DFT results

## H-terminated 4H-SiC(000-1), one H per top C atom, 0.98 nm² cell
r²SCAN+rVV10 results
remark: on the hexagonally stacked one of this polytype's two terraces
valence band edge of the top half of the slab, referenced to the vacuum level: -4.09 eV
conduction band edge of the slab's upper half on the absolute (vacuum) scale: -1.16 eV

## amorphous Ga-Zn oxide (Ga:Zn = 1:5), Zn atom (with a share of the trapped electrons; neighbours O at 1.92 and 1.95 Å; nearest metal Zn at 2.48 Å; 1.55 Å from the defect) at an O vacancy (charge 0; the missing O was bonded to 4 Zn; nearest metals Zn at 1.5 Å, Zn at 1.5 Å, Zn at 1.9 Å, Zn at 2.4 Å and Zn at 3.4 Å)
r2SCAN meta-GGA results
remark: such values missed their lab check; a learned potential made the glass
C_Q(⁶⁷Zn): 45.9 MHz
quadrupolar asymmetry parameter ηQ: 0.20

## perovskite-structured KNbO₃, (110) film at +2% biaxial strain, space group P1, pseudocubic axes a ≤ b
DFT (PBEsol) results
remark: the same calculation in r2SCAN+rVV10 missed its lab check; functionals give different space groups; the cell is polar, so this may be a frozen ferroelectric's response; one mode may be slightly unstable; r2SCAN+rVV10 missed a lab check of how strain shifts anatase's soft mode
frequency of the a-polarised soft phonon: 209 cm⁻¹
soft-mode frequency ωs in the b direction: 229 cm⁻¹
frequency of the c-polarised soft phonon: 290 cm⁻¹
proportion of the ionic dielectric response along a arising from the soft phonon: 0.86
fraction of the b-axis ionic permittivity due to the soft mode: 0.72
c-axis soft-mode contribution normalized to the c-axis ionic dielectric constant: 0.56

## the aqueous cleavage of the Si-O bond of Si(CH3)2(OH)-OSi(OH)3 (a cluster model of a low-k organosilicate) by HF with HCl, 3 further explicit waters, etchant at 1 mol/L, its parts already together, associative path
PBE0-D3(BJ)/SMD//B3LYP-D4 results
remark: this method missed its lab check
ΔG‡ at 25 °C (maximum rise in G from the reactants or any prior minimum): 61.6 kJ mol⁻¹
decadic logarithm of the Eyring–Polanyi rate per bond in s⁻¹ at 25 °C with the pre-formed etchant complex at 1 mol dm⁻³: 2.0

## H2O + Si(OH)F₂-OSiH₃ (SiO₂ cluster model) in water, fourth transition state of Si-O bond cleavage, 1 further explicit water, in pure water, associative path; at this point: Si-O breaks
ωB97M-V/SMD//B3LYP-D4 results
bond order (Wiberg) of the Si–O linkage to the departing fragment: 0.20
intrinsic atomic orbital partial charge on the central silicon atom: 2.02 e
IAO charge on the leaving O: -0.88 e

## clean m-HfO₂(001), surface Hf atom (bonded to 5 O and H, and to C of the adsorbate; 0.8 Å below the adsorbate-free surface's top heavy atom) beside intact adsorbed ZnEt2, coverage 0.95 per nm²
PBEsol ΔSCF on r²SCAN+rVV10 geometries results
remark: its lab check passed, but had no case like this; the surface is metastable, as it has a lower form; less sure for a transition metal in a compound
Hf 4f7/2 binding energy shift relative to the substrate peak: 0.23 eV

## C-substituted BAs (F-43m, As-site dopant fraction 3.12%, dopant concentration 1.1×10²¹ cm⁻³), periodic array of neutral dopants, at the undoped r2SCAN lattice, no spin-orbit coupling
HSE06 on r²SCAN geometries results
remark: this method missed its lab check
calculated doping-induced change in the separation of the host-like conduction and valence band edges: -0.039 eV

## amorphous multicomponent oxide with In, Ga and Zn cations in a mole ratio of 1:1:4, Zn atom (bonded to 4 O; 3.12 Å from the defect) at interstitial H (charge +1; as a hydroxyl; nearest metals Zn at 2.3 Å, Ga at 2.6 Å, Ga at 2.7 Å, In at 2.9 Å and Zn at 2.9 Å)
r2SCAN meta-GGA results
remark: such values missed their lab check; a learned potential made the glass
C_Q(⁶⁷Zn): -17.3 MHz
quadrupolar asymmetry parameter ηQ: 0.76